Calculated properties

compound; symmetry; case; functional; interatomic distance of the most elongated Zr-N neighbor pair at 0% applied shear strain [Å]; interatomic distance of the most elongated Zr-N neighbor pair at 1.4% applied shear strain [Å]; interatomic distance of the most elongated Zr-N neighbor pair at 3.5% applied shear strain [Å]; interatomic distance of the most elongated Zr-N neighbor pair at 7% applied shear strain [Å]; interatomic distance of the most elongated Zr-N neighbor pair at 10.5% applied shear strain [Å]; interatomic distance of the most elongated Zr-N neighbor pair at 14% applied shear strain [Å]
ZrN; Fm3̄m; fully relaxed (111)[112̄] shear deformation; r2SCAN; 2.293; 2.299; 2.310; 2.329; 2.350; 2.374